r²SCAN + harmonic transition-state theory predicts that Clᵢ diffusion in tantalum nitride [P6̄2m] (at rest Cl takes a site of N and pushes that atom out, in the slowest direction, nearly isotropic) (remark: not checked against measurements; the small cell strains the interstitial, raising its energy; the small cell strains the saddle, raising its energy; one saddle of the network is mostly a move of host atoms, with an assumed prefactor; a lower path may have been missed; most of the impurity would be trapped at vacancies, so a measured diffusivity would be lower) has a common logarithm of the diffusion constant in m² s⁻¹ at 100 °C of -63.1, a common logarithm of the diffusion constant in m² s⁻¹ at 400 °C of -37.7, a common logarithm of the diffusion constant in m² s⁻¹ at 800 °C of -26.0, an Arrhenius activation energy E_a of diffusion at 400 °C of 4.20 eV and a log10 of the diffusion pre-exponential factor D_0 (m²/s) at 400 °C of -6.2.
r²SCAN predicts that a Zn atom (bonded to 4 O; 2.50 Å from the defect) at an O vacancy holding two H (charge +2; as one H on metal and a hydroxyl; the missing O was bonded to 1 In, 1 Ga and 1 Zn; nearest metals Ga at 1.6 Å, Zn at 2.0 Å, Zn at 3.0 Å, In at 3.0 Å and In at 3.6 Å) in InGaZnO₄ (amorphous, low density, 5.24 g/cm³) (remark: such values missed their lab check; a learned potential made the glass) has a ⁶⁷Zn quadrupolar coupling constant C_Q of -15.5 MHz and an electric-field-gradient (EFG) asymmetry η of 0.77.
ωB97M-V//ωB97X-D3(BJ) gives the gas-phase silylation GaF3 + SiH4 → Ga(SiH3)F2 + HF (remark: not checked against measurements) a ΔH_r(T = 298 K) of 30.2 kJ/mol, a Gibbs free energy of reaction at 100 °C and 1 bar of 20.3 kJ/mol, a Gibbs free energy of reaction at 200 °C and 1 bar of 17.8 kJ/mol, a Gibbs free energy of reaction at 300 °C and 1 bar of 15.1 kJ/mol and a Gibbs free energy of reaction at 400 °C and 1 bar of 12.4 kJ/mol.
r²SCAN predicts that an O atom (bonded to 4 In; 2.63 Å from the defect) at interstitial H (charge -1; as a hydroxyl; nearest metals In at 2.4 Å, In at 2.6 Å, In at 2.6 Å, In at 2.9 Å and In at 3.0 Å) in amorphous InZnO_x (In/Zn = 5/1) (remark: not checked against measurements; a learned potential made the glass; it may ionize in a larger cell; metals trap two of the electrons, and in HSE06 such forms are almost never as stable as charge +1; includes a lasting rearrangement of the glass; without the cell's charged background, about 0.2 eV higher per unit of positive charge; with the core hole its sign may differ) has an O 1s binding energy shift in the initial-state approximation, relative to the O mean in the pristine film of -0.02 eV and an initial-state O 1s core-level binding energy shift relative to the same atom in the defect-free structure of -0.42 eV.